bare (110) face of tungsten, reaction Hf(NEtMe)4 → C12H31HfN4* + H* (by C-H scission; Hf(NEtMe)4 = tetrakis(ethylmethylamido)hafnium) at a full inhibitor layer of bis(dimethylamino)dimethylsilane (bound by SiMe2(NMe2)2 → SiC4H12N* + C2H6N*; 1.3 per nm²), A = 1.48 nm², P = 10 Pa by transition-state theory on optB88-vdW//r²SCAN+rVV10 (remark: not checked against measurements; a product has no bond to the surface, and might desorb; an unconfirmed saddle; assumes that the H is carried off; with estimated vibrations) -> log10 of the net rate per site in s⁻¹ at 150 °C, for this reaction in the absence of competing ones -14.9, log10 of the net rate per site in s⁻¹ at 250 °C, for this reaction in the absence of competing ones -13.5, log10 of the net rate per site in s⁻¹ at 350 °C, for this reaction in the absence of competing ones -12.4
bare (110) face of molybdenum, reaction InCp → C5H4In* + H* (by C-H scission; InCp = (cyclopentadienyl)indium), A = 1.12 nm², P = 10 Pa by transition-state theory on optB88-vdW//r²SCAN+rVV10 (remark: r2SCAN+rVV10 missed its lab check on sticking probabilities; a higher saddle may lie on the way; the adsorbed molecule has a nearly broken bond; with estimated vibrations) -> log10 of the net rate per site in s⁻¹ at 150 °C, for this reaction in the absence of competing ones 4.3, log10 of the net rate per site in s⁻¹ at 250 °C, for this reaction in the absence of competing ones 4.2, log10 of the net rate per site in s⁻¹ at 350 °C, for this reaction in the absence of competing ones 4.2, log10 of the net rate per site in s⁻¹ at 450 °C, for this reaction in the absence of competing ones 4.2
amorphous Al2O3 film surface with an areal OH density of 7.2/nm², reaction [C2H5O]* + Mo(CO)6 → [C2H5O]Mo(CO)5* + CO at a full inhibitor layer of ethanol (bound by EtOH + OH* → C2H5O* + H2O; 5.4 per nm²), less one molecule per cell,, A = 1.11 nm², P = 10 Pa by transition-state theory on ωB97M-V//r²SCAN+rVV10 (remark: not checked against measurements; one patch of a glass that a learned potential made; the slab has a lower form; with estimated vibrations) -> log10 of the net rate per site in s⁻¹ at 150 °C, for this reaction in the absence of competing ones -12.2, log10 of the net rate per site in s⁻¹ at 250 °C, for this reaction in the absence of competing ones -9.9, log10 of the net rate per site in s⁻¹ at 350 °C, for this reaction in the absence of competing ones -8.4
amorphous HfO2 film surface with an areal OH density of 6.7/nm², reaction C3H9Si* + H2O → C3H10OSi + H* at a full inhibitor layer of (diethylamino)trimethylsilane (bound by SiMe3(NEt2) + H* → SiC3H9* + C4H11N; 2.5 per nm²), A = 1.19 nm², P = 10 Pa by transition-state theory on rev-vdW-DF2//r²SCAN+rVV10 (remark: r2SCAN+rVV10 missed its lab check on layers' densities and losses; one patch of a glass that a learned potential made; the loss may only thin the layer; with estimated vibrations) -> log10 of the net rate per site in s⁻¹ at 150 °C, for this reaction in the absence of competing ones -14.2, log10 of the net rate per site in s⁻¹ at 250 °C, for this reaction in the absence of competing ones -11.3, log10 of the net rate per site in s⁻¹ at 350 °C, for this reaction in the absence of competing ones -9.4, log10 of the net rate per site in s⁻¹ at 450 °C, for this reaction in the absence of competing ones -8.0
amorphous SiO2 film surface with an areal OH density of 4.1/nm², reaction O-H* + Ru(EtCp)2 → O-Ru(EtCp)* + EtCpH (Ru(EtCp)2 = bis(ethylcyclopentadienyl)ruthenium) at a full inhibitor layer of hexamethyldisilazane (bound by SiMe3(NHSiMe3) + H* → SiC3H9* + SiC3H11N; 2.8 per nm²), A = 1.45 nm², P = 10 Pa by transition-state theory on r²SCAN+rVV10 (remark: not checked against measurements; from a constrained structure, not a true saddle; one patch of a glass that a learned potential made; the final products' energy is unknown; the slab has a lower form; with estimated vibrations) -> log10 of the net rate per site in s⁻¹ at 150 °C, for this reaction in the absence of competing ones -62.9, log10 of the net rate per site in s⁻¹ at 250 °C, for this reaction in the absence of competing ones -51.5, log10 of the net rate per site in s⁻¹ at 350 °C, for this reaction in the absence of competing ones -43.8
amorphous TiO2 with 4.1 OH per nm², reaction O-[C4H12NSi]* + TiCl4 → O-TiCl3* + [C4H12NSi]Cl* at a full inhibitor layer of bis(dimethylamino)dimethylsilane (bound by SiMe2(NMe2)2 + H* → SiC4H12N* + C2H7N; 2.0 per nm²), 1.46 nm² cell, gas at 10 Pa by transition-state theory on optB88-vdW//r²SCAN+rVV10 (remark: not checked against measurements; one patch of a glass that a learned potential made; the product can fall back, so it assumes a further step that takes 1 s; with estimated vibrations) -> log10 of the net rate per site in s⁻¹ at 150 °C, for this reaction in the absence of competing ones -6.7, log10 of the net rate per site in s⁻¹ at 250 °C, for this reaction in the absence of competing ones -8.1, log10 of the net rate per site in s⁻¹ at 350 °C, for this reaction in the absence of competing ones -8.9
bare TiN(100), reaction acetone → C3H6O* (in which its C bonds to the surface's N), 1.16 nm² cell, gas at 10 Pa by transition-state theory on rev-vdW-DF2//r²SCAN+rVV10 (remark: this method missed its lab check on sticking probabilities; the product can fall back, so it assumes a further step that takes 1 s; with estimated vibrations) -> log10 of the net rate per site in s⁻¹ at 150 °C, for this reaction in the absence of competing ones -5.9, log10 of the net rate per site in s⁻¹ at 250 °C, for this reaction in the absence of competing ones -7.5, log10 of the net rate per site in s⁻¹ at 350 °C, for this reaction in the absence of competing ones -8.5, log10 of the net rate per site in s⁻¹ at 450 °C, for this reaction in the absence of competing ones -9.2
hydroxylated monoclinic ZrO2(-111), with 4.5 bridging OH per nm², reaction O-H* + HfCl4 → O-HfCl3* + HCl, 1.33 nm² cell, gas at 10 Pa by transition-state theory on r²SCAN+rVV10 (remark: this method missed its lab check on sticking probabilities; a higher saddle may lie on the way; an unconfirmed saddle; includes a rearrangement of the surface; the saddle covers only part of the step; the saddle may be that of another motion; with estimated vibrations) -> log10 of the net rate per site in s⁻¹ at 150 °C, for this reaction in the absence of competing ones -1.7, log10 of the net rate per site in s⁻¹ at 250 °C, for this reaction in the absence of competing ones 1.6, log10 of the net rate per site in s⁻¹ at 350 °C, for this reaction in the absence of competing ones 3.6, log10 of the net rate per site in s⁻¹ at 450 °C, for this reaction in the absence of competing ones 4.0
amorphous Si3N4 film surface with NH2 and NH site densities of 4.3 and 4.3 nm⁻², respectively, reaction N-H* + Ru(tmm)(CO)3 → N-Ru(CO)3(tmm·H)* (Ru(tmm)(CO)3 = tricarbonyl(trimethylenemethane)ruthenium) at a full inhibitor layer of benzenethiol (bound by PhSH + NH2* → C6H5S* + NH3; 3.4 per nm²), A = 1.16 nm², P = 10 Pa by transition-state theory on optB88-vdW//r²SCAN+rVV10 (remark: not checked against measurements; from a constrained structure, not a true saddle; its edge-sharing tetrahedra may be unusually reactive; one patch of a glass that a learned potential made; the final products' energy is unknown; the slab has a lower form; with estimated vibrations) -> log10 of the net rate per site in s⁻¹ at 150 °C, for this reaction in the absence of competing ones -39.9, log10 of the net rate per site in s⁻¹ at 250 °C, for this reaction in the absence of competing ones -32.4, log10 of the net rate per site in s⁻¹ at 350 °C, for this reaction in the absence of competing ones -27.3
a-Si2N2O (NH2: 1.7 nm⁻², OH: 3.4 nm⁻², NH: 3.4 nm⁻²), reaction O-H* + MoCl5 → O-MoCl4* + HCl at a full inhibitor layer of (dimethylamino)trimethylsilane (bound by SiMe3(NMe2) + H* → SiC3H9* + C2H7N; 2.5 per nm²), less one molecule per cell,, A = 1.18 nm², P = 10 Pa by transition-state theory on rev-vdW-DF2//r²SCAN+rVV10 (remark: not checked against measurements; an unconfirmed saddle; its edge-sharing tetrahedra may be unusually reactive; one patch of a glass that a learned potential made; the slab has a lower form; with estimated vibrations) -> log10 of the net rate per site in s⁻¹ at 250 °C, for this reaction in the absence of competing ones -3.9, log10 of the net rate per site in s⁻¹ at 400 °C, for this reaction in the absence of competing ones -3.8, log10 of the net rate per site in s⁻¹ at 550 °C, for this reaction in the absence of competing ones -3.7
amorphous WO3 surface bearing 4.1 OH groups per square nanometer, a model of the native oxide on W metal, reaction O-H* + butanal → O-(butanal·H)*, A = 1.46 nm², P = 10 Pa by transition-state theory on rev-vdW-DF2//r²SCAN+rVV10 (remark: this method missed its lab check on sticking probabilities; one patch of a glass that a learned potential made; the product can fall back, so it assumes a further step that takes 1 s) -> log10 of the net rate per site in s⁻¹ at 150 °C, for this reaction in the absence of competing ones -8.3, log10 of the net rate per site in s⁻¹ at 250 °C, for this reaction in the absence of competing ones -9.5, log10 of the net rate per site in s⁻¹ at 350 °C, for this reaction in the absence of competing ones -10.4, log10 of the net rate per site in s⁻¹ at 450 °C, for this reaction in the absence of competing ones -11.0
bare Ru(0001), reaction MoO2Cl2 → MoO2Cl* + Cl* at a full inhibitor layer of bis(dimethylamino)dimethylsilane (bound by SiMe2(NMe2)2 → SiC6H17N2* + ½ H2; 1.9 per nm²), less one molecule per cell,, 1.57 nm² cell, gas at 10 Pa by transition-state theory on rev-vdW-DF2//r²SCAN+rVV10 (remark: not checked against measurements; an upper limit; with estimated vibrations) -> log10 of the net rate per site in s⁻¹ at 250 °C, for this reaction in the absence of competing ones 4.2, log10 of the net rate per site in s⁻¹ at 400 °C, for this reaction in the absence of competing ones 4.2, log10 of the net rate per site in s⁻¹ at 550 °C, for this reaction in the absence of competing ones 4.1
amorphous Ta2O5 with 4.7 OH per nm², reaction [C2H5O]* + MoO2Cl2 → Cl* + [C2H5O]MoO2Cl at a full inhibitor layer of ethanol (bound by EtOH + OH* → C2H5O* + H2O; 4.7 per nm²), less one molecule per cell,, 1.27 nm² cell, gas at 10 Pa by transition-state theory on ωB97M-V//r²SCAN+rVV10 (remark: not checked against measurements; in the adsorbed product the ligand only bridges to the surface; no saddle was found; one patch of a glass that a learned potential made; the products lie above the transition state; the slab has a lower form; with estimated vibrations) -> log10 of the net rate per site in s⁻¹ at 250 °C, for this reaction in the absence of competing ones 3.4, log10 of the net rate per site in s⁻¹ at 400 °C, for this reaction in the absence of competing ones 3.6, log10 of the net rate per site in s⁻¹ at 550 °C, for this reaction in the absence of competing ones 3.5
bare (111) face of copper, reaction HfCp(NMe2)3 → C11H22HfN3* + H* (by C-H scission; HfCp(NMe2)3 = (cyclopentadienyl)tris(dimethylamido)hafnium) at a full inhibitor layer of CF3COOH (bound by CF3COOH → C2O2F3* + ½ H2; 6.1 per nm²), A = 1.48 nm², P = 10 Pa by transition-state theory on optB88-vdW//r²SCAN+rVV10 (remark: not checked against measurements; a higher saddle may lie on the way; a surface atom is drawn up, over an unknown barrier; an unconfirmed saddle; assumes that the H is carried off; the adsorbed precursor is ionized, so this holds only at about one per cell; the inhibitors move aside, over an unknown barrier; with estimated vibrations) -> log10 of the net rate per site in s⁻¹ at 150 °C, for this reaction in the absence of competing ones -16.5, log10 of the net rate per site in s⁻¹ at 250 °C, for this reaction in the absence of competing ones -13.7, log10 of the net rate per site in s⁻¹ at 350 °C, for this reaction in the absence of competing ones -11.9
bare (111) face of platinum, reaction Hf(NMe2)4 → C8H23HfN4* + H* (by C-H scission; Hf(NMe2)4 = tetrakis(dimethylamido)hafnium) at a full inhibitor layer of bis(dimethylamino)dimethylsilane (bound by SiMe2(NMe2)2 → SiC6H17N2* + ½ H2; 1.2 per nm²), A = 1.67 nm², P = 10 Pa by transition-state theory on optB88-vdW//r²SCAN+rVV10 (remark: not checked against measurements; an unconfirmed saddle; assumes that the H is carried off; other bonds change too; with estimated vibrations) -> log10 of the net rate per site in s⁻¹ at 150 °C, for this reaction in the absence of competing ones 2.1, log10 of the net rate per site in s⁻¹ at 250 °C, for this reaction in the absence of competing ones 0.5, log10 of the net rate per site in s⁻¹ at 350 °C, for this reaction in the absence of competing ones -0.5
Cu2O(100) with 5.6 bridging OH per nm² (a model of copper's native oxide), reaction MoCl5 → MoCl4* + Cl*, 1.43 nm² cell, gas at 10 Pa by transition-state theory on optB88-vdW//r²SCAN+rVV10 (remark: r2SCAN+rVV10 missed its lab check on sticking probabilities; a lower path may exist; a spin crossing wasn't calculated; an electron probably moves on adsorption; includes a rearrangement of the surface; the product can fall back, so it assumes a further step that takes 1 s; the product is barely a minimum; with estimated vibrations) -> log10 of the net rate per site in s⁻¹ at 150 °C, for this reaction in the absence of competing ones -5.0, log10 of the net rate per site in s⁻¹ at 250 °C, for this reaction in the absence of competing ones -4.0, log10 of the net rate per site in s⁻¹ at 350 °C, for this reaction in the absence of competing ones -3.4, log10 of the net rate per site in s⁻¹ at 450 °C, for this reaction in the absence of competing ones -3.0